PBEsol (partly with r²SCAN force constants) + T-matrix gives a Ni_C center in 3C-carborundum (neutral) (remark: not checked against measurements; from a small supercell, whose images affect the defect strongly; the force constants are rough) a frequency of resonant phonon scattering of 2.6 THz.
r²SCAN + T-matrix predicts that a F_C center in cubic diamond (carbon) (neutral, 1 unpaired electron) (remark: not checked against measurements; leaves out scattering by the defect's spin or reorientation) has a frequency of resonant phonon scattering of 9.3 THz.